Simulation summary

- ruthenium metal (Ru) (#225), in shear on (111) along [-1-12], other stresses relaxed: DFT-r2SCAN volume strain ε$_V$ under 1.4% applied shear strain 0.0 %, volume strain ε$_V$ under 3.5% applied shear strain 0.1 %, volume strain ε$_V$ under 7% applied shear strain 0.2 %